Task: estimate the r2SCAN meta-GGA result for Nb₁₂TaSb₃ in Pmmm, no. 47.
Answer: CIE L* 81, redness (a*) 1, CIE b* 2 and CIE 1976 a,b chroma 2

Task: estimate the r2SCAN meta-GGA result for V₂BiCs₃O₈ in P3̄m1, no. 164.
Answer: average net Bader charge per Cs atom 0.87 e, average net Bader charge per Bi atom 2.09 e, average net Bader charge per V atom 2.22 e and average net Bader charge per O atom -1.14 e

Q: What does r2SCAN meta-GGA give for LaAgAl2Si in I4mm?
A: The N_5d(E_F) of La in states/(eV·La atom) is 0.52, the N_4f(E_F) of La in states/(eV·La atom) is 0.12, the N_4d(E_F) of Ag in states/(eV·Ag atom) is 0.048, the N_3p(E_F) of Al in states/(eV·Al atom) is 0.18 and the N_3p(E_F) of Si in states/(eV·Si atom) is 0.29.

Q: What does r2SCAN meta-GGA give for Mg₂Na₃F₇ in I4/mmm, no. 139?
A: The formation energy from the elements is -3.37 eV/atom.

Q: What does r2SCAN meta-GGA give for ZrTa2Rh in P4mm?
A: The density of states at the Fermi energy including spin-orbit interaction is 0.56 per eV per atom and the atomisation energy per atom including spin-orbit effects is 6.80 eV/atom.

Q: What does r2SCAN meta-GGA give for RhNi₂Ta in Amm2, no. 38?
A: The average net Bader charge per Ta atom is 1.47 e, the average net Bader charge per Ni atom is -0.35 e and the average net Bader charge per Rh atom is -0.78 e.

Q: What does r2SCAN meta-GGA give for TaFeCoPt in Pmmm?
A: The N_5d(E_F) of Ta in states/(eV·Ta atom) is 0.21, the N_3d(E_F) of Fe in states/(eV·Fe atom) is 0.46, the N_3d(E_F) of Co in states/(eV·Co atom) is 0.27 and the N_5d(E_F) of Pt in states/(eV·Pt atom) is 0.084.

Task: estimate the r2SCAN meta-GGA result for AlTi in I4₁/amd, no. 141.
Answer: occupation n_3d per Ti atom 3.0, band center ε_3d − E_F of occupied Ti states -1.23 eV, occupation n_3p per Al atom 2.4 and band center ε_3p − E_F of occupied Al states -2.67 eV

Task: estimate the r2SCAN meta-GGA result for wurtzite-kesterite ZnAg₂SiS₄.
Answer: incompressibility 67 GPa

Task: estimate the r2SCAN meta-GGA result for MnMo₃V₆ in P2₁/m, no. 11.
Answer: N_3d(E_F) of V in states/(eV·V atom) 0.82, N_4d(E_F) of Mo in states/(eV·Mo atom) 0.44 and N_3d(E_F) of Mn in states/(eV·Mn atom) 0.51

Q: What does r2SCAN meta-GGA give for ordered ZnIn₁.₅Ga₃.₅ in P2/m, no. 10?
A: The occupation n_3d per Zn atom is 9.9, the band center ε_3d − E_F of occupied Zn states is -7.86 eV, the occupation n_5s per In atom is 1.3, the band center ε_5s − E_F of occupied In states is -4.51 eV, the occupation n_5p per In atom is 1.7 and the band center ε_5p − E_F of occupied In states is -3.88 eV.

Q: What does r2SCAN meta-GGA give for MgGd₂Ge₂ in P4/mbm, no. 127?
A: The max. atomic-sphere spin moment m_s is 7.15 μB and the stabilization energy of the best altermagnetic state over the best competing magnetic state is -26 meV per magnetic atom.

Task: estimate the r2SCAN meta-GGA result for IrRh₅ in C2/m, no. 12.
Answer: reflectance (λ = 450 nm) 77 %, reflectance (λ = 550 nm) 82 %, reflectance (λ = 633 nm) 82 % and reflectance (λ = 650 nm) 82 %

Q: What does r2SCAN meta-GGA give for Lu₂Ba₃O₅S in P4/mmm, no. 123?
A: The effective mass of electrons in the (001) plane is 0.73 m_0 and the electron effective mass along c is 0.36 m_0.

Q: What does r2SCAN meta-GGA give for MoVNaO₆ in Cm, no. 8?
A: The formation energy from the elements is -2.31 eV/atom.

Q: What does r2SCAN+rVV10 give for C14H8Mn2N2O10 in P21/c?
A: The incompressibility is 27 GPa.

Q: What does r2SCAN+rVV10 give for Bi₂CoHo₆ in P6̄2m, no. 189?
A: The magnitude of the Co spin magnetic moment with spin-orbit coupling, excluding 4f moments is 1.11 μB and the total spin moment without the 4f contribution (with SOC) is 3.21 μB per formula unit.

Q: What does r2SCAN+rVV10 give for PdCu₂Tl₃Br₈ in P3̄m1, no. 164?
A: The shortest Cu–Br bond length is 2.28 angstrom, the shortest Pd–Br bond length is 2.59 angstrom and the shortest Tl–Br bond length is 3.09 angstrom.

Task: estimate the r2SCAN meta-GGA result for Cr4MnAl in P4/mmm (remark: metallic, and in good metals electrons carry most of the heat).
Answer: K/G 0.90, compressional wave velocity 5.89 km/s, speed of sound (transverse waves) 3.95 km/s, mean sound velocity v_m 4.31 km/s, θ_Debye 538 K and κ_L,min 1.3 W/(m K)

Q: What does r2SCAN meta-GGA give for Zn₂AuIr in P4/mmm, no. 123?
A: The N_5d(E_F) of Ir in states/(eV·Ir atom) is 0.26, the N_5d(E_F) of Au in states/(eV·Au atom) is 0.043 and the N_3d(E_F) of Zn in states/(eV·Zn atom) is 0.009.

Q: What does r2SCAN meta-GGA give for Al₁₂CoCr in Amm2, no. 38?
A: The occupation n_3d per Cr atom is 5.7, the band center ε_3d − E_F of occupied Cr states is -1.62 eV, the occupation n_3d per Co atom is 8.1, the band center ε_3d − E_F of occupied Co states is -2.26 eV, the occupation n_3p per Al atom is 2.1 and the band center ε_3p − E_F of occupied Al states is -4.38 eV.

Task: estimate the r2SCAN meta-GGA result for GaZnLi₃ in P2₁/m, no. 11.
Answer: average net Bader charge per Li atom 0.84 e, average net Bader charge per Zn atom -1.18 e and average net Bader charge per Ga atom -1.34 e

Q: What does r2SCAN meta-GGA give for AlGa₂Rh₃ in P4/mmm, no. 123?
A: The elastic constant C11 is 316 GPa, the elastic constant C12 is 163 GPa, the elastic constant C13 is 162 GPa, the elastic constant C33 is 317 GPa, the elastic constant C44 is 98.0 GPa and the elastic constant C66 is 99.0 GPa.

Task: estimate the r2SCAN+rVV10 result for N₂TeSe₂ in C2/m, no. 12.
Answer: elastic constant C11 55.9 GPa, elastic constant C12 15.4 GPa, elastic constant C13 5.0 GPa, elastic constant C22 55.1 GPa, elastic constant C23 4.9 GPa and elastic constant C33 10.4 GPa

Task: estimate the r2SCAN+rVV10 result for ordered Rb₀.₅K₁.₅InBr₃ in C2/m, no. 12.
Answer: average electron effective mass 0.62 m_0

Task: estimate the r2SCAN+rVV10 result for CsNbBr6 in C2/c.
Answer: zz component of the Cs electric-field-gradient tensor in its principal axis system -0.46 ×10²¹ V/m², electric field gradient asymmetry η at the cesium nucleus 0.04, abs(C_Q) for Cs 0.038 MHz, highest-frequency Cs NQR line 0.008 MHz, zz component of the Nb electric-field-gradient tensor in its principal axis system -0.49 ×10²¹ V/m² and electric field gradient asymmetry η at the niobium nucleus 0.78

Task: estimate the r2SCAN+rVV10 result for SnY₄TeSe₂ in P2/m, no. 10.
Answer: (ρλ)_max (worst transport axis) 26.3 ×10⁻¹⁶ Ω m²

Task: estimate the r2SCAN meta-GGA result for Sc2Ni2Si in C2/c.
Answer: shortest Ni–Si bond length 2.34 angstrom and shortest Sc–Ni bond length 2.67 angstrom

Task: estimate the HSE06 hybrid DFT result for V4O9 in C2/m.
Answer: computed E_g^dir 2.50 eV

Q: What does r2SCAN meta-GGA give for PtYBa₂O₆ in Fm3̄m, no. 225?
A: The Re ε_r at 633 nm wavelength is 3.1 and the imaginary part of the dielectric function at 633 nm is 1.2.

Q: What does r2SCAN+rVV10 give for C₁₃H₁₁Cl₂N₃O₃ in P2₁, no. 4?
A: The a-axis electron effective mass is 3.0 m_0 and the out-of-plane (⊥ ab) electron effective mass m* is 31 m_0.

Task: estimate the r2SCAN meta-GGA result for Ir-193 Moessbauer spectrometry of IrHfSr₂O₆ in Fm3̄m, no. 225.
Answer: δ(Ir) relative to metallic Ir -1.02 mm/s and Ir quadrupole splitting 0.00 mm/s